DFT results

crystal & system & method & remark & result \\
\hline
H interstitial in amorphous In-Hf-Zn-O (In:Hf:Zn = 3:1:2) & realization no. 5 of the 145-atom cell, electron chemical potential at the CBM, atomic reference ½H$_{2}$ & HISS & a learned potential made the glass; not checked against measurements & defect formation energy at the lowest-energy site, q = +1 -0.49 eV; formation energy at the energetically preferred site for net charge -1, taking only the hydride form for the -1 state 0.13 eV \\
H at an interstitial site in amorphous Ga-Zn oxide (Ga:Zn = 5:1 at. ratio) & realization no. 7 of the 174-atom cell, electron chemical potential at the CBM, atomic reference ½H$_{2}$ & HSE06 & a learned potential made the glass; not checked against measurements & defect formation energy at the lowest-energy site, q = +1 -0.11 eV \\
H interstitial in amorphous In-Ga-Zn-O (In:Ga:Zn = 2:1:1) & realization no. 8 of the 171-atom cell, electron chemical potential at the CBM, atomic reference ½H$_{2}$ & HSE06 (relaxed in HSE06) & a learned potential made the glass; not checked against measurements & formation energy at the energetically preferred site for net charge -1, taking only the hydride form for the -1 state 0.74 eV \\
interstitial H in amorphous In-Ga-Zn oxide (In:Ga:Zn = 1:3:2) & 168-atom sample no. 3, Fermi level at the conduction band minimum, against ½H2 & DD-PBE0 & a learned potential made the glass; not checked against measurements; includes a lasting rearrangement of the glass & defect formation energy at the lowest-energy site (q = -1, OH beside two trapped electrons) -0.40 eV \\